Simulation summary

We ran rVV10 on C28H16N2 in C2/c, monoclinic (P = 3 GPa) and found that its calculated band gap E_g is 1.32 eV.

We ran DFT (PBEsol) on MgCd2Hg2Te5 in C2/m and found that its D(E) averaged from about 0.2 eV below to about 0.2 eV above E_F is 0.436 states/eV per atom.

When BaCaAl4Se4Te4 in C222, orthorhombic (+1.5% uniaxial deformation along [010]) is calculated with HSE06 hybrid DFT, the calculated direct band gap is 3.307 eV.

We ran HSE12 on Tl2VSCl5 in I4mm, tetragonal (ε_biax = +3% in the (001) plane, all other strains zero) and found that its calculated band gap E_g is 2.52 eV.

When CoNiCl6 in P-31m (+2% uniaxial strain along [0001]) is calculated with rev-vdW-DF2 (remark: doubtful: the average over energy may be far from the value at the Fermi level itself, and can even change the other way), the D(E) averaged from about 0.2 eV below to about 0.2 eV above E_F is 0.497 states/eV per atom.

When YNiAl3 in Pnma, orthorhombic is calculated with DFT (PBEsol), the calculated band gap E_g is 0.00 eV.

When Nb3Ru4In in R-3m, rhombohedral (-1.5% biaxial strain parallel to (0001)) is calculated with rMS-RPBEl, the calculated band gap E_g is 0.00 eV.

When Cd2Zn3Se5 in I-4m2, tetragonal is calculated with RS-DDH, the calculated band gap E_g is 1.89 eV.

When TiNbO4 in I-4m2, tetragonal (lattice fixed to that of TiVO4) is calculated with SCAN, the calculated band gap E_g is 0.00 eV.

When Zr6SiAs2 in P-62m, hexagonal is calculated with DFT (PBEsol), the elastic constant C33 is 216.5 GPa, the elastic constant C44 is 84.05 GPa, the polycrystalline Poisson's ratio ν (Hill average) is 0.271, the v_L (polycrystal) is 5.844 km s⁻¹, the v_t (polycrystal) is 3.275 km s⁻¹ and the elastic Debye temperature θ_D is 404.6 K.

We ran DFT (PBEsol) on VAu2Ag6 in C2/m, monoclinic (remark: not the ground state) and found that its calculated band gap E_g is 0.00 eV.

When a sheet of HfSnTeS3 is calculated with DFT-LDA (remark: doubtful), the vacuum work function is 5.88 eV.

We ran r2SCAN meta-GGA on Sc3Fe2Co6Ni in R-3m, rhombohedral and found that its formation energy is -0.23 eV per atom.

When Pd5Ni4 in I4/mmm, tetragonal is calculated with r2SCAN meta-GGA, the magnetic moment is 0.57 μB per atom.

When Sc2RuCu in Fm-3m is calculated with PET-OMat-S (machine-learned potential), the formation energy is -0.45 eV per atom.

We ran r2SCAN meta-GGA on HfSe3 in P21/m and found that its onset of the high-absorption region (α ≥ 10/μm) is 1.805 eV, its R(589 nm) is 33.71 %, its n(589 nm) is 3.555, its Im(ñ) at 589 nm is 0.838, its n(193 nm) is 1.856 and its Im(ñ) at 193 nm is 2.066.

We ran r2SCAN meta-GGA on Sr2PtCoSi2 in P-4m2, tetragonal (+1.6% biaxial strain parallel to (001)) (remark: doubtful) and found that its total energy per atom referenced to zero strain is 4.053 meV/atom.

We ran DFT (PBEsol) on 2H delafossite CuCrO2 (parallel magnetic moments) and found that its magnetic moment is 0.75 μB per atom.

When Ga3As2Sb in Immm, orthorhombic is calculated with SCAN+rVV10 (remark: doubtful: it includes the strain energy of another functional's geometry), the formation energy is 0.03 eV per atom.

We ran AM05 on TaFeGa5 in P4/mmm (-2.25% biaxial strain in the (001) plane) and found that its R(589 nm) is 50.49 %, its n(589 nm) is 3.165, its Im(ñ) at 589 nm is 2.867, its n(193 nm) is 1.395 and its Im(ñ) at 193 nm is 3.071.

We ran BEEF-vdW on Cs2SrClI3 in Immm, orthorhombic (remark: doubtful) and found that its hole effective mass (harmonic mean over directions) is 2.026 m_0.

When C6H12O6Re2S2 in P-1, triclinic is calculated with TASK (remark: doubtful), the average electron effective mass is 5.99 m_0.

When BaNaBiS3 in P2_1/m, monoclinic is calculated with r2SCAN0, the calculated direct band gap is 2.819 eV.

When Mo4C3 in R-3m, rhombohedral is calculated with HSE12+SOC, the volume is 11.2 A^3/atom.